We ran r2SCAN+rVV10 on iron on the iridium site in La2IrPd (Fm-3m) (1 out of 8) (remark: doubtful: the run may have ended in a false, metastable or unconverged electronic or spin state) and found that its substitution energy is 2.46 eV.
We ran DFT (PBEsol) on the (10-10) Hf2TiAl3 surface (P63/mmc) (4.6 Å thick film) and found that its work function is 3.98 eV.
When the (100) Zr2PdH2 surface (I4/mmm) (4.7 Å thick film) is calculated with r2SCAN meta-GGA, the distance between the film's outermost nuclei is 3.481 Å and the shortest distance between two atoms is 1.989 Å.
When the (11-20) Zr4AsN2S surface (P-6m2) (5.1 Å thick film) is calculated with r2SCAN+D3(BJ), the theoretical band gap is 0.00 eV.
When a neutral vacant silver site (next to 8 Ag, 2 Au and 1 Sn) in Au3Ag7Sn (P3m1) (supercell size: 33 atoms, reference: pure elements) is calculated with HSE06 hybrid DFT (remark: doubtful: it includes the strain energy of another functional's geometry), the formation energy is 0.59 eV.
We ran DFT (PBEsol) on a neutral W-on-Cu antisite (14-fold site) in WRuCu2Al6 (Amm2) (30-atom cell) and found that its density of states within about 0.4 eV of the Fermi level is 0.417 states/eV per atom.
When ruthenium on the aluminum site in Fe3Al (Fm-3m) (1 out of 8) is calculated with r2SCAN meta-GGA (remark: doubtful), the substitution energy is 0.59 eV.
We ran OFR2 on the (100) YRuSi surface (P4/nmm) (18.7 Å thick film) (remark: doubtful: it includes the strain energy of another functional's geometry) and found that its surface energy is 1.82 J/m2.